HSE06 on r2SCAN geometries predicts that an In atom (bonded to 6 O; to 5 O without the defect; 3.63 Å from the defect) at an O vacancy (charge 0; the missing O was bonded to 1 In, 2 Ga and 1 Zn; nearest metals Ga at 1.7 Å, Zn at 1.8 Å, In at 2.4 Å, Ga at 2.5 Å and Ga at 3.4 Å) in underdense amorphous InGaZnO4 of density 5.53 g/cm³ (remark: such values missed their lab check, which had only other elements; a learned potential made the glass) has a quadrupole coupling C_Q of ¹¹⁵In of 203 MHz.
PBEsol on HSE06 geometries predicts that a zinc dopant on a gallium site (ZnGa) in alpha-GaN (charge 0, spin 1/2, about Cs symmetry, nucleus: Ga with 4 N at 1.93 to 1.96 Å, 5.0 Å from the atom with the most spin, mean of 2 alike) (remark: the isotropic part lacks core polarization) has an isotropic ⁶⁹Ga hyperfine coupling a of -12.4 MHz and an axial ⁶⁹Ga hyperfine coupling b (A∥ = a + 2b) of 2.82 MHz.
RPBE//rev-vdW-DF2 predicts that dissociation of adsorbed Al(C2H5)2Cl into Al(C2H5)2* and Cl* on Al-terminated Al3Ti(110) (remark: this method puts whole depositions too far uphill) has a reaction energy (each species adsorbed separately) of -0.08 eV.
r2SCAN predicts that substitutional aluminum next to an interstitial carbon atom (Al_Si–C_i) in diamond cubic Si (Fd-3m) (charge 0, C2v symmetry, local vibrational mode: the 3rd highest of 3) has a share of the mode's kinetic energy (on the defect's Al) of 0.40, a share of the mode's kinetic energy (on a Si 2.35 Å from the defect's Al, the higher in share of 2 such) of 0.22, a share of the mode's kinetic energy (on a Si 2.35 Å from the defect's Al, the lower in share of 2 such) of 0.22 and an angle of the motion from a ⟨110⟩ direction (for the defect's Al) of 0 degrees.
r2SCAN + a Boltzmann size-effect model gives Al2Ti (Cmmm) ((010) top surface, current in that plane and perpendicular to [100], single crystal with fully diffuse surfaces, with the a axis shorter than b) (remark: not checked against measurements; its bulk resistivity comes from a calculation that missed its lab check) a thin-film resistivity at 295 K (5 nm thick) of 44.2 μΩ cm, a thin-film resistivity at 295 K (10 nm thick) of 33.7 μΩ cm and a thin-film resistivity at 295 K (20 nm thick) of 27.7 μΩ cm.
r2SCAN ΔSCF on r2SCAN+rVV10 geometries gives a Cl atom (bonded to Si; accepting an H bond from N; Cl-Si 2.08 Å; one of 2 alike) of intact adsorbed SiHCl3 on a-Si3N4 with 4.3 NH2 sites and 4.3 NH sites per nm² of surface (surface coverage 0.86 nm⁻²) (remark: not checked against measurements; one small patch, and a learned potential made the glass; the surface is metastable, as it has a lower form) a core-level Cl 2p3/2 binding-energy shift (relative to Cl bonded to Si in gaseous SiHCl3) of -2.64 eV, an initial-state part of the Cl 2p3/2 shift (relative to Cl bonded to Si in gaseous SiHCl3) of -1.42 eV and a final-state (screening) part of the Cl 2p3/2 shift (relative to Cl bonded to Si in gaseous SiHCl3) of -1.22 eV.
transition-state theory on r2SCAN+rVV10 predicts that the reaction BuNH2 → C4H10N* + H* (by N-H scission, opening one of the surface's Si-O bonds; BuNH2 = butylamine) on a-SiO2 slab with 4.1 surface OH per nm² (1.45 nm² slab cell, gas phase at 10 Pa) (remark: this method missed its lab check on sticking probabilities; one patch of a glass that a learned potential made; the slab has a lower form; with estimated vibrations) has a log10 of the prefactor of the reaction from the adsorbed state in s⁻¹ (250 °C) of 12.5 and a log10 of the rate constant of the reaction from the adsorbed state in s⁻¹ (250 °C) of -2.2.
rev-vdW-DF2 predicts that 1,3-dimethylimidazol-2-ylidene adsorbed on Mo(110), with half a layer of O in threefold hollows (2×1) (molecularly adsorbed at 0.89 per nm²) (remark: not checked against measurements) has an adsorption energy (negative if bound) of -1.78 eV.
ωB97M-V//ωB97X-D3(BJ) predicts that the gas-phase dissociation MoHF2⁻ → MoF2⁻ + H (remark: not checked against measurements; a ground state's spin is unsure) has a dissociation energy at 0 K of 2.75 eV.
r2SCAN + Kubo-Greenwood on PBEsol geometries predicts that randomly placed V vacancies in VSi2 (P6222) (5.8 per 100 lattice sites, or 17% of the V sites, atoms at rest, averaged over directions) (remark: not checked against measurements; the host has few or slow carriers, so it may be off severalfold) has a residual resistivity of 224 μΩ cm and a residual resistivity per defect concentration of 38 μΩ cm per % of sites.
r2SCAN with semicore states gives an O atom (bonded to 1 In, 1 Ga and 2 Zn at 1.85 to 2.35 Å) in amorphous indium gallium zinc oxide with an atomic ratio of In:Ga:Zn = 1:3:6 (pristine, quenched model 1) (remark: such values missed their lab check; a learned potential made the glass) a quadrupole coupling C_Q of ¹⁷O of -2.78 MHz.
scalar-relativistic MP2 predicts that a single gas-phase pair of neutral As and Lu atoms (most stable electronic state found within the spin-unrestricted approach) (remark: unlike r2SCAN's) has a net number of unpaired spins (1.2 Å apart) of 0.00.
r2SCAN+rVV10 predicts that N/Ge(100)-p(2×2) (bare surface, buckled dimers) (coverage of 0.78 nm⁻²) (remark: the gap nearly closes, so it's sensitive to the cell and method; a bond of the surface opens) has a deformation energy of the surface of 1.87 eV, an interaction energy of the deformed adsorbate and surface of -5.57 eV, a nonlocal dispersion term of the adsorption energy of -0.11 eV, a zero-point energy change on adsorption of 0.09 eV and a highest harmonic wavenumber of the adsorbate of 709 cm-1.
rev-vdW-DF2 with HSE06 band edges predicts that an interstitial iron atom (Fe_i) in zincblende AlP (F-43m) (each chemical potential set to the energy per atom of the pure element) (remark: a lower state may be missing; not checked against measurements) has a formation energy with Fermi level in mid gap of 1.97 eV and a most stable charge with Fermi level in mid gap of 1 e.
transition-state theory on HSE06-D3(BJ)//r2SCAN+rVV10 predicts that the reaction O-H* + Hf(MeCp)2Me2 → O-Hf(MeCp)Me2* + MeCpH (Hf(MeCp)2Me2 = dimethylbis(methylcyclopentadienyl)hafnium) on hydroxylated m-ZrO2(-111) surface (4.5 bridging OH/nm²) (1.33 nm² slab cell, gas phase at 10 Pa) (remark: r2SCAN+rVV10 missed its lab check on sticking probabilities; a lower path may exist; with estimated vibrations) has a log10 of the net rate per site in s⁻¹, ignoring competing reactions (150 °C) of -0.4, a log10 of the net rate per site in s⁻¹, ignoring competing reactions (250 °C) of 0.2, a log10 of the net rate per site in s⁻¹, ignoring competing reactions (350 °C) of -0.2 and a log10 of the net rate per site in s⁻¹, ignoring competing reactions (450 °C) of -0.5.
transition-state theory on r2SCAN+rVV10 (no better than guessing on published processes) gives the initial uptake of MoOCl4 after the inhibitor butylphosphonic acid (100 Pa; a full layer wherever it stays) on clean TiN(100) vs. a-SiO2 with 4.1 OH/nm² (under 10 Pa of precursor) (remark: this method missed its lab check on sticking probabilities; first steps on ideal surfaces, not a film's selectivity; one patch of a glass that a learned potential made; the limits are for a further step that takes 1 s or no time; the slab has a lower form; this approach missed its lab check on selectivity; uptake on SiO2 is rough; uptake on TiN(100) is rough) a lower limit of log10 of the uptake rate on TiN(100) over that on SiO2 (250 °C) of -44.1 and a upper limit of log10 of the uptake rate on TiN(100) over that on SiO2 (250 °C) of 6.7.
HSE06 on r2SCAN geometries predicts that an In atom (with a share of the trapped electrons; neighbours O at 2.11, 2.13, 2.16 and 2.65 Å; nearest metal In at 2.78 Å; 4.52 Å from the defect) at interstitial H (charge -1; as a hydroxyl; nearest metals Zn at 2.4 Å, In at 2.6 Å, In at 2.8 Å, In at 2.9 Å and In at 3.1 Å) in amorphous In-Ga-Zn oxide (In:Ga:Zn = 5:1:6) (remark: such values missed their lab check, which had only other elements; a learned potential made the glass; metals trap two of the electrons, and in HSE06 such forms are almost never as stable as charge +1; includes a lasting rearrangement of the glass) has a quadrupole coupling C_Q of ¹¹⁵In of 261 MHz and a field-gradient asymmetry η of 0.72.
r2SCAN ΔSCF on r2SCAN+rVV10 geometries predicts that a C atom (in C3H9Si; bonded to 3 H and Si, and to La of the surface) of the adsorbed product of the step SiMe3(NMe2) → SiMe3* + NMe2* on bare hexagonal La2O3(0001) (coverage 0.83 per nm²) (remark: its lab check passed, but had no case like this; the product may have lower forms; a little less sure, as it converged slowly) has a core-level C 1s binding energy (from the vacuum level of the adsorbate-free surface, calibrated to one measured line) of 288.87 eV.
transition-state theory on r2SCAN+rVV10 gives the reaction MoOF4 → MoOF3* + F* at a full inhibitor layer of bis(dimethylamino)dimethylsilane (bound by SiMe2(NMe2)2 + H* → SiC4H12N* + C2H7N; 1.8 per nm²), less one molecule per cell, on a-Al2O3 slab with 7.2 surface OH per nm² (1.11 nm² slab cell, gas phase at 10 Pa) (remark: not checked against measurements; from a constrained structure, not a true saddle; one patch of a glass that a learned potential made; the constraint may raise the top; the slab has a lower form; the top lies beyond the product, and no barrier on the way was located; with estimated vibrations) a log10 of the prefactor of the reaction from the adsorbed state in s⁻¹ (400 °C) of 13.2.
r2SCAN+SOC predicts that ZrNi2 (Fd-3m) (r2SCAN structure) (remark: the lattice has imaginary phonons at 295 K in one or more functionals) has a ballistic conductance per area (across the (001) plane) of 0.660 ×10¹⁵ S/m², a ballistic conductance per area (across the (110) plane) of 0.692 ×10¹⁵ S/m² and a ballistic conductance per area (across the (111) plane) of 0.705 ×10¹⁵ S/m².
optB88-vdW//rev-vdW-DF2 predicts that I2/NiSi(111) with mixed Ni/Si termination (remark: the same calculation in rev-vdW-DF2 missed its lab check on binding energies; some starts fell apart, so it may be short-lived) has a harmonic free energy of adsorption at 10 Pa (200 °C) of 0.14 eV, a harmonic free energy of adsorption at 10 Pa (300 °C) of 0.36 eV and a harmonic free energy of adsorption at 10 Pa (400 °C) of 0.59 eV.
PBEsol (partly with r2SCAN force constants) + T-matrix and Boltzmann transport gives interstitial Li in C (Fd-3m) (charge +1, no free-carrier scattering, 1e20 defects/cm³) (remark: the same calculation in r2SCAN missed its lab check on dopants that give free carriers; from a small supercell, whose images affect the defect strongly) a lattice thermal conductivity at 300 K (free paths limited by boundaries to 20 nm) of 70.3 W/(m K), a lattice thermal conductivity at 300 K (free paths limited by boundaries to 100 nm) of 229 W/(m K) and a lattice thermal conductivity at 300 K (free paths limited by boundaries to 1000 nm) of 649 W/(m K).
harmonic transition-state theory on RPBE//rev-vdW-DF2 gives the reaction Ru(tmm)(CO)3* → Ru(tmm)(CO)2* + CO* on Ru(0001) precovered with 7.5 NH per nm² (1.59 nm² cell, tmm: trimethylenemethane) (remark: the barrier may be too high, as the path starts above the reactants' lowest state; an earlier saddle may be higher; may be too fast, as any rise to the separated fragments isn't counted) a log10 of the reaction probability per collision from the gas (300 °C, if the layer doesn't block it) of -13.8.
rev-vdW-DF2//r2SCAN+rVV10 predicts that Ti(OiPr)4 adsorbed on bare β-Ga2O3(010) (molecularly adsorbed at 0.49 per nm²) (remark: not checked against measurements; the surface is metastable, as it has a lower form) has an adsorption energy (negative if bound) of -4.04 eV.